First-principles data

1T-HfS₂; AMSET without the carriers' screening of phonons (r²SCAN's bands fitted to HSE06's, with spin-orbit coupling); conductivity with 10¹⁹ electrons per cm³ at 900 K by AMSET 9 S/cm